compound; symmetry; system; functional; result
YAG (yttrium aluminum garnet); Ia3̄d, cubic; -; r²SCAN+U ΔSCF, scaled to measurement; estimated energy of the first Ce³⁺ 4f–5d absorption band 2.66 eV
L12 Ni₃Ge; Pm3̄m, cubic; interstitial carbon atom; DFT-r2SCAN; "single-atom carbon binding energy in the host -1.12 eV; partial atomic volume of a single added C atom 9.0 Å^3; net cell magnetic moment change ΔM for one added C atom -1.53 Bohr magnetons"